We ran DFT (PBEsol) on rhombohedral Ba₂PtCuZn₆ [#166] (remark: without LO-TO splitting) and found that its maximum zone-center phonon frequency (no LO-TO splitting) is 272 1/cm.

We ran HSE06 hybrid DFT on monoclinic Au₃Ag₂In [#10] and found that its electronic density of states near the Fermi level (within about 0.4 eV) is 0.250 states/eV per atom.